Calculated properties

MACE-MPA-0 (machine-learned potential) gives ZrIrCu in Cmcm a lowest optical-branch frequency at the BZ center (negative for an imaginary mode) of 78.67 cm⁻¹.

r²SCAN gives a (100)-oriented surface of tetragonal BaRh<sub>2</sub>Zn<sub>2</sub> intermetallic in I4/mmm (slab thickness = 9.0 Å) a density of states within about 0.2 eV of the Fermi energy of 0.579 states/eV per atom.

r2SCAN+SOC gives neutral V<sub>Ga</sub> in tetragonal NbPt<sub>6</sub>Ga intermetallic in P4/mmm (32-atom host supercell, chemical potentials taken from the elemental phases) a formation energy E<sub>f</sub> of 1.68 eV.

In experiments on YCo2 (Fd-3m), a = 7.22 Å (C15). PBEsol gives C15 YCo<sub>2</sub> a lattice constant a of 7.061 Å.